Task: estimate the r²SCAN+U result for Cu2Mn3Ti(PO4)6 in #1.
Answer: average Bader volume per Cu atom 10.7 Å^3, average Bader volume per Mn atom 7.5 Å^3, average Bader volume per Ti atom 6.7 Å^3, average Bader volume per P atom 2.8 Å^3 and average Bader volume per O atom 14.8 Å^3

Task: estimate the r2SCAN result for Sc3PN in #63.
Answer: zz component of the P electric-field-gradient tensor in its principal axis system -2.91 ×10²¹ V/m², EFG asymmetry (P) 0.15, zz component of the N electric-field-gradient tensor in its principal axis system -1.39 ×10²¹ V/m², EFG asymmetry (N) 0.51, N quadrupolar coupling magnitude 0.688 MHz and maximum nitrogen nuclear quadrupole resonance (NQR) frequency 0.603 MHz